formula & space group & system & theory & remark & result & measured \\
\hline
Mg$_{2}$O$_{3}$Zn (001) & I4/mmm, no. 139 & 12.7 Å thick layer & MACE-MPA-0 (machine-learned potential) & - & surface energy 0.7 J/m2 & - \\
LaOS (110) & Cmce, no. 64 & 8.2 Å thick layer & GGA-PBE & - & surface energy 0.8 J/m2 & - \\
F$_{4}$InTi & P$\bar{4}$3m, no. 215 & - & GGA-PBEsol & - & net moment 0.2 μB/atom & - \\
NaTl-type LiZn (111) & - & 3.5 Å thick layer & GGA-PBE & doubtful: it includes the strain energy of another functional's geometry & surface energy 0.7 J/m2 & - \\
phenacite-type Ge$_{3}$N$_{4}$ (0001) & - & 6.2 Å thick layer & HSE06 hybrid DFT & - & ionization energy 7.0 eV & - \\
CuPt-ordered AsGa$_{2}$Sb & R3m, no. 160 & Ga$_{i}^{×}$, 28-site supercell & GGA-PBE & - & largest shift of a host atom 0.164 Å & - \\
bcc Tl (111) & - & 9.2 Å thick layer & RPBE & - & work function 3.2 eV & Tl (β, Im-3m): work function 3.78 eV (polycrystal, 533 K, photoemission) \\
MoSSe$_{3}$Sn & Cm, no. 8 & - & PBE+D3(BJ) & - & mean spacing of the layers 5.956 Å & - \\